Simulation summary

- WTiSe2Te2 (P-6m2), P-for-Se substitution (P_{Se}), 12.5% P: LDA density of states N(E) averaged over approximately EF ± 0.4 eV 0.631 states/eV per atom
- CrB-type calcium monosilicide, Sb-for-Si substitution (Sb_{Si}), 6.25% Sb: PBE+D3 (remark: doubtful: the average over energy may be far from the value at the Fermi level itself, and can even change the other way) density of states N(E) averaged over approximately EF ± 0.4 eV 0.428 states/eV per atom
- IrCoNi2Si4 (Pm): GGA-PBE density of states N(E) averaged over approximately EF ± 0.4 eV 0.340 states/eV per atom
- Au2CoSn (P4mm): LDA density of states N(E) averaged over approximately EF ± 0.4 eV 0.778 states/eV per atom, spin polarization near the Fermi level -34.22 %, maximum atom-resolved spin moment 0.837 μ_B
- NbW3Te6S2, 2D slab: GGA-PBEsol density of states N(E) averaged over approximately EF ± 0.4 eV 0.513 states/eV per atom, mixing enthalpy ΔH_mix with respect to W2Te3S and Nb2Te3S in the same 2D structure 11.69 meV per atom
- Ta2WMoP4 (Amm2), neutral P vacancy (V_{P}) (next to 1 Mo, 4 Ta and 1 W), 24-atom cell: GGA-PBEsol density of states N(E) averaged over approximately EF ± 0.4 eV 0.449 states/eV per atom
- MgCu2 Laves phase: r²SCAN density of states N(E) averaged over approximately EF ± 0.4 eV 0.362 states/eV per atom
- ZrTiSi4 (P21/m): r²SCAN density of states N(E) averaged over approximately EF ± 0.4 eV 0.248 states/eV per atom